First-principles data

r²SCAN run on amorphous In2O3, In atom (bonded to 5 O; to 6 O without the defect; 2.38 Å from the defect) at an O vacancy (charge 0; the missing O was bonded to 4 In; nearest metals In at 1.9 Å, In at 2.0 Å, In at 2.4 Å, In at 2.5 Å and In at 3.6 Å) (remark: such values missed their lab check, which had only other elements; a learned potential made the glass; it may ionize in a larger cell) finished: quadrupole coupling C_Q of ¹¹⁵In = 134 MHz, field-gradient asymmetry η = 0.81
optB88-vdW//rev-vdW-DF2 run on elementary step AlClI2* → AlI2* + Cl* on the Al/Cu-terminated η2-CuAl(001) surface, with cell axes ordered b < c < a (remark: this method puts whole depositions too far uphill) finished: reaction energy (each species adsorbed separately) = 0.07 eV
HSE06//r²SCAN+rVV10 run on restructured, hydroxylated tetragonal-phase SrTiO3(001) slab, SrO-terminated, with OH bridging pairs of Sr and lattice OH, with 3.3 HCl per square nanometre adsorbed, removal of one surface atom as H2O(g), 1.21 nm^2 surface supercell (remark: not checked against measurements; a rebuilt layer, which a real surface needn't reach; an upper bound) finished: removal energy (at the easiest site found, with any ligands taken from the surface) = 0.57 eV
r²SCAN run on Ru2Al3 (I4/mmm, No. 139), free-standing (110) nanofilm (thickness 0.44 nm), 2 atomic layers thick, [1-10] transport direction, T = 300 K (remark: not checked against measurements; magnetic here, unlike the bulk, perhaps spuriously; functionals differ widely on its moments) finished: ballistic conductance per width = 5.08 G₀/nm, ballistic conductance per cross-sectional area = 0.904 ×10¹⁵ S/m², ratio to the bulk's ballistic conductance per area = 1.76, ratio to the bulk's conductivity (at the same constant relaxation time) = 1.21, share of the ballistic conductance in the majority spin channel = 46 %